First-principles data

- trigonal LuPt$_2$Ga$_2$ intermetallic [P$\bar{3}$m1]: DFT-r2SCAN RMS Fermi velocity v$_F$,rms 8.84 10⁵ m/s, ω$_p$ (E ∥ a) 4.66 eV, intraband plasma frequency for b-axis polarisation 4.66 eV, c-axis plasma frequency 6.26 eV
- Rh2S [Fm-3m]: DFT-r2SCAN RMS Fermi velocity v$_F$,rms 2.52 10⁵ m/s, ω$_p$ (E ∥ a) 3.25 eV, intraband plasma frequency for b-axis polarisation 3.25 eV, c-axis plasma frequency 3.25 eV
- Mo2Si [I4/mcm]: DFT-r2SCAN RMS Fermi velocity v$_F$,rms 4.24 10⁵ m/s, ω$_p$ (E ∥ a) 4.01 eV, intraband plasma frequency for b-axis polarisation 4.01 eV, c-axis plasma frequency 6.10 eV
- Hf2CN [P4/mmm]: DFT-r2SCAN RMS Fermi velocity v$_F$,rms 9.74 10⁵ m/s, ω$_p$ (E ∥ a) 6.41 eV, intraband plasma frequency for b-axis polarisation 6.41 eV, c-axis plasma frequency 6.84 eV
- rhombohedral lutetium hafnium carbide LuHfC$_2$ [R$\bar{3}$m]: DFT-r2SCAN RMS Fermi velocity v$_F$,rms 7.02 10⁵ m/s, ω$_p$ (E ∥ a) 6.36 eV, intraband plasma frequency for b-axis polarisation 6.36 eV, c-axis plasma frequency 6.21 eV
- cubic yttrium sulfide Y$_3$S$_4$ [Pm$\bar{3}$m]: DFT-r2SCAN RMS Fermi velocity v$_F$,rms 8.21 10⁵ m/s, ω$_p$ (E ∥ a) 3.87 eV, intraband plasma frequency for b-axis polarisation 3.87 eV, c-axis plasma frequency 3.87 eV